First-principles data

Q: What does r2SCAN+rVV10 give for the reaction O-Pd(acac)* + N2H4 → O-Pd(NHNH2)* + Hacac (co-reactant's ligand exchange; following O-H* + Pd(acac)2 → O-Pd(acac)* + Hacac; the grafted Pd is bonded to one O and one OH of the surface) on (101) surface of α-cristobalite SiO2 with 4.9 Q³ silanols per nm² (periodic cell with a 1.63 nm² cross section) (remark: this method missed its lab check on barriers; a barrierless path may exist)?
A: The barrier height ΔE‡ referenced to the adsorbed reactant state is 1.63 eV, the energy of the transition state with respect to the infinitely separated reactants is -0.18 eV and the reverse energy barrier from the product state before desorption is 0.01 eV.